Zr2TiPtSi4 (Pm)
functional: PBEsol
remark: doubtful
λ: 0.273
electron mean free path λ (300 K): 5.171 nm

Y2PtAu (Amm2)
functional: r2SCAN
λ: 0.307
electron mean free path λ (300 K): 8.579 nm